Compound; Symmetry; Theory; Elastic constant C33 [GPa]; Elastic constant C44 [GPa]; Poisson's ratio (Hill average); Longitudinal speed of sound in a polycrystal [km/s]; Transverse speed of sound in a polycrystal [km/s]; Elastic Debye temperature [K]
TiSiC₂; P6₃mc, no. 186; DFT-PBEsol; 365.8; 33.93; 0.331; 8.903; 4.476; 660.5